Calculated properties

Calculations on Ca2PaN3 (space group Immm) with r²SCAN yield a nearest-neighbour Pa–N distance of 2.31 Å and a nearest-neighbour Ca–N distance of 2.44 Å.
Calculations on Sr3Pd8Cu (space group R3m, no. 160) with r²SCAN yield a nearest-neighbour Pd–Cu distance of 2.66 Å, a d_NN(Pd–Pd) of 2.69 Å and a nearest-neighbour Sr–Pd distance of 3.04 Å.